Si2H6 adsorbate on a clean InP(110) substrate, molecularly adsorbed at 0.68 per nm² | r2SCAN+rVV10 | vacuum level shift on adsorption: -0.28 eV
EtOH adsorbed on Si(111), with one F on each top Si atom, molecularly adsorbed at 0.87 per nm² | r2SCAN+rVV10 (remark: an idealized termination) | vacuum level shift on adsorption: -0.74 eV